First-principles data

We ran optB88-vdW on CsCl-type AlCo and found that its density of states within about 0.4 eV of the Fermi energy is 0.495 states/eV per atom.